| formula | symmetry | system | experiment | method | remark | result |
|---|---|---|---|---|---|---|
| palladium nickel silicide PdNi3Si4 | Pm | - | - | GFN1-xTB (tight binding) | doubtful: it relaxed to a cell whose proportions differ from the given one's by over 8% | lowest optical phonon at the zone centre (negative if imaginary) 72.35 cm⁻¹ |
| SnCSi14 | P-42m | - | - | PET-OMat-S (machine-learned potential) | - | lowest optical phonon at the zone centre (negative if imaginary) 84.40 cm⁻¹ |
| HfCrGa4 intermetallic | Pmmm | - | - | PET-OMat-S (machine-learned potential) | - | lowest optical phonon at the zone centre (negative if imaginary) 40.61 cm⁻¹ |
| tin(IV) oxide | Pbcn | on the lattice of TiO2 | - | rigid-ion Morse (force field) | - | lowest optical phonon at the zone centre (negative if imaginary) 166.9 cm⁻¹ |
| Pd2Ag3Cu2Ga intermetallic | Pmmm | - | - | PET-OMat-S (machine-learned potential) | - | lowest optical phonon at the zone centre (negative if imaginary) 71.49 cm⁻¹ |
| K2Be2AsP | P-6m2 | - | - | PET-OMAD-S (machine-learned potential) | - | lowest optical phonon at the zone centre (negative if imaginary) 74.86 cm⁻¹ |
| SbNbO4 | P21/c | started as P21/c | SbNbO4 (stibiocolumbite, Pna21): refractive index 2.4588 (at 589 nm, greatest principal value, natural mineral, may contain Ta) | DFT (r2SCAN) | - | lowest optical phonon at the zone centre (negative if imaginary) 47.47 cm⁻¹; mean electronic relative permittivity 5.220; long-wavelength refractive index (mean over directions) 2.285 |
| SnPbGe2 | Pmm2 | -0.8% biaxial strain in the (100) plane | - | DFT-PBEsol | - | lowest optical phonon at the zone centre (negative if imaginary) 26.16 cm⁻¹ |
| SnCSi6 | R3m | - | - | PET-OMat-S (machine-learned potential) | - | lowest optical phonon at the zone centre (negative if imaginary) 104.5 cm⁻¹ |
| rock-salt lanthanum monoarsenide | Fm-3m | -3% biaxial strain in the (001) plane | - | MACE-MPA-0 (machine-learned potential) | - | lowest optical phonon at the zone centre (negative if imaginary) 105.4 cm⁻¹ |
| AlSb | F-43m | -2.4% biaxial strain in the (001) plane | - | DFT-PBE | - | lowest optical phonon at the zone centre (negative if imaginary) 311.9 cm⁻¹ |
| trigonal Te | P3121 | - | - | r²SCAN+D3(BJ) | - | lowest optical phonon at the zone centre (negative if imaginary) 88.29 cm⁻¹ |
| Al2AsN | P4/mmm | - | - | PET-MAD-S 1.6 (machine-learned potential) | - | lowest optical phonon at the zone centre (negative if imaginary) -344.2 cm⁻¹ |
| Al2SeS | - | free-standing 2D crystal, on the lattice of Ga2SeS | - | DFT-PBE | - | lowest optical phonon at the zone centre (negative if imaginary) 72.86 cm⁻¹ |
| Ga7P4As3 | R3 | - | - | PET-MAD-S 1.6 (machine-learned potential) | - | lowest optical phonon at the zone centre (negative if imaginary) 87.31 cm⁻¹ |
| gallium aluminum phosphide GaAl2P3 | P3m1 | - | - | DFT-PBE | - | lowest optical phonon at the zone centre (negative if imaginary) 85.70 cm⁻¹; mean electronic relative permittivity 8.926 |